Simulation summary

Formula	System	Functional	Remark	¹³⁹La Fermi contact hyperfine coupling [MHz]	¹³⁹La dipolar hyperfine term A_dip (A∥ = A_iso + 2A_dip) [MHz]
A-lanthana	Ge dopant on a La site, charge 0, spin 1/2, about C3v symmetry, nucleus: La with 7 O at 2.39 to 2.74 Å, 5.78 Å from the atom with the most spin, mean of 3 alike	HSE	this charge is never the stable one; the isotropic part lacks core polarization	7.02	0.44